ZnSnAsP in I212121, +1.2% uniaxial strain along [100] by r2SCAN → volume 24.0 Å^3/atom
orthorhombic Sr2Ag2SeTeF2 in #35 by PBEsol → incompressibility 56 GPa
tetragonal TiGeO4 in #82 by CAM-B3LYP → computed minimum direct band gap 9.559 eV, optical transition energy (median) 13.74 eV
cubic TaIrCu4 in #216 by r2SCAN → DOS within ~0.2 eV of EF 0.204 states/eV per atom, Hill-averaged shear modulus GH 99.03 GPa, modulus of elasticity (Hill average) 260.4 GPa, c11 386.1 GPa, c12 158.6 GPa, c44 90.27 GPa